{"formula": "Ta3Pd", "sg": "Cmmm", "case": "pressure: 4 GPa", "xc": "SCAN", "density of states within about 0.2 eV of the Fermi level [states/eV per atom]": 0.886, "mean Fermi velocity [10⁵ m/s]": 4.352}
{"formula": "Pb3Be3S2Se4", "sg": "Cm", "xc": "HSE06 hybrid DFT", "onset of strong absorption (10 per μm) [eV]": 2.526, "refractive index at 193 nm": 2.003, "extinction coefficient at 193 nm": 2.030}
{"formula": "ordered Cd0.8Mg0.2S", "sg": "I-4m2", "xc": "DFT (PBEsol)", "static permittivity": 9.0}
{"formula": "GaInPAs", "sg": "Pmm2", "xc": "HSE06 hybrid DFT", "theoretical band gap [eV]": 1.14}
{"formula": "CSe2", "sg": "P42/mnm", "xc": "optB88-vdW", "remark": "doubtful", "mean electron mass [electron masses]": 1.14}
{"formula": "Mg8Pd2Ag4SnSi", "sg": "C2/m", "case": "at 6 GPa", "xc": "r2SCAN meta-GGA", "volume [Å³ per atom]": 16.7}
{"formula": "MnAl6", "sg": "Cmcm", "case": "+3.6% shear, axes [001] and [100]", "xc": "MACE-MPA-0 (machine-learned potential)", "energy relative to the unstrained cell [meV/atom]": 2.026, "shear stress [GPa]": 1.210}
{"formula": "TiTaFePt", "sg": "F-43m", "xc": "HSE06 hybrid DFT", "remark": "doubtful", "theoretical band gap [eV]": 0.00}
{"formula": "PbHg4S2Se3", "sg": "Imm2", "xc": "r2SCAN meta-GGA", "remark": "doubtful: the gap is so narrow that the bands may be inverted", "mean electron mass [electron masses]": 0.09}
{"formula": "PtCoCu6", "sg": "P4/mmm", "xc": "DFT (PBEsol)", "net moment [μB per atom]": 0.17}
{"formula": "MnCo3Ga2", "sg": "P-3m1", "case": "pressure: 3 GPa", "xc": "r2SCAN meta-GGA", "change in volume [%]": -1.568}
{"formula": "In4SeS3", "sg": "Cm", "xc": "rev-vdW-DF2", "hole mass (harmonic mean over directions) [m_e]": 0.177}